Calculated properties

Formula, Symmetry, Theory, Volume-normalised absorption cross-section of a small spherical particle in water over 400–700 nm [μm²/μm³], Volume-normalised absorption cross-section of a small spherical particle in water over 700–1350 nm [μm²/μm³]
Sc4NiGa, "P21/m, #11", r²SCAN, 17, 5.6